As measured, BiAsO4 (phase not stated) has a formation enthalpy of -795.21 kJ/mol (298.15 K). HSE06 predicts that scheelite-type BiAsO<sub>4</sub> has a formation energy per atom of -1.3 eV/atom.
r²SCAN predicts that Heusler Co<sub>2</sub>MnGa (+3% uniaxial strain parallel to [111]) has a volume of 12 A^3/atom.
PBEsol predicts that BaNiO3 (P63mc) (+2% biaxial strain in the (0001) plane) has an E<sub>strained</sub> − E<sub>unstrained</sub> of 6.510 meV atom⁻¹ and a ⟨σ<sub>∥</sub>⟩ (tension positive) of 3.822 GPa.
HSE06 predicts that TaFe4Pd (F-43m) has a volume of 14 A^3/atom.
r²SCAN predicts that ordered LiSrP<sub>0.5</sub>As<sub>0.5</sub> (P-6m2, #187) has a formation energy per atom of -1.2 eV/atom.
PET-OMAD-S (machine-learned potential) gives In3GaN4 (Cm) a bulk modulus B<sub>0</sub> of 138 GPa.
As measured, unstrained WO3 (P21/c) has a smallest direct gap of 3.5 eV (direct optical gap, photoelectrochemical). HSE06 gives tetragonal WO<sub>3</sub> (P4/nmm, #129) (shear strain of +1.5% between the [001] and [110] directions) a calculated lowest direct bandgap of 1.770 eV, an E<sub>strained</sub> − E<sub>unstrained</sub> of 0.597 meV atom⁻¹ and a τ<sub>shear</sub> of 0.913 GPa.
r²SCAN predicts that InAlN2 (P3m1) (-1.6% uniaxial strain along [1-100]) has a lowest zone-center optical phonon frequency (negative if imaginary) of 148.3 cm^-1, a mean κ<sub>lat</sub> (T = 300 K) of 95.29 W m⁻¹ K⁻¹, a phonon thermal conductivity κ<sub>ph</sub> in the plane normal to c at 300 K of 105.0 W m⁻¹ K⁻¹, a phonon thermal conductivity along the c-axis at 300 K of 75.82 W m⁻¹ K⁻¹ and a lattice thermal conductivity (κ<sub>xx</sub> + κ<sub>yy</sub> + κ<sub>zz</sub>)/3 at 300 K with one isotope per element of 96.34 W m⁻¹ K⁻¹.